{"formula": "Ti_W at the coincidence interface of tetragonal WSi2(110) with 3C-SiC(111) terminated by Si", "case": "1 solute per 0.71 nm², 4:9 surface unit cell match, twist angle 0.2°, SiC strain -1.7% and -2.5%", "xc": "r2SCAN", "remark": "not checked against measurements; an idealized interface, with no sites tried inside the SiC; includes a transfer of charge that parted faces wouldn't have", "FS segregation energy on the SiC side of the fracture with respect to substitutional solute in bulk WSi2 (negative favors segregation) [eV]": 1.10}